HISS run on Sc3Rh2Al in P4/mmm, (110) surface, 6.8 Å film finished: electron work function = 4.02 eV
r2SCAN run on YZr3C2S2 in P3m1, (11-20) surface, 8.6 Å film finished: electron work function = 2.98 eV
HSE06 run on V4W5 in C2/m, (001) surface, 6.5 Å film finished: electron work function = 3.46 eV
PBEsol run on YZn2Ga2 in I4/mmm, (100) face, 12.1 Å film finished: electron work function = 4.16 eV
PBEsol run on TaGeSb in P4/nmm, (100) surface, 7.4 Å film finished: electron work function = 4.46 eV
BLYP run on HfTi2C in Cmmm, (100) face, 9.2 Å film finished: electron work function = 3.15 eV
rVV10 run on Cu2GeSeTe2 in Imm2, (100) face, 8.5 Å film finished: electron work function = 5.01 eV
HSE06 run on Ni3Al in Pmmn, (100) face, 6.1 Å film finished: electron work function = 4.82 eV